DFT results

| crystal | case | theory | remark | ⁷⁵As A-tensor principal value closest to zero [MHz] | principal HFCC A(⁷⁵As), intermediate in magnitude [MHz] | ⁷⁵As hyperfine principal component Azz (largest in magnitude) [MHz] |
|---|---|---|---|---|---|---|
| gallium monoarsenide (GaAs) | Mn_Ga center, charge 0, spin 2, about C3v symmetry, nucleus: As with 3 Ga at 2.43 to 2.44 Å and 1 Mn at 2.50 Å, 2.5 Å from the atom with the most spin, mean of 3 alike | HSE06 hybrid DFT | the isotropic part lacks core polarization; in a test radical the isotropic part was over 25% off the all-electron value | -1.93 | 7.60 | 9.62 |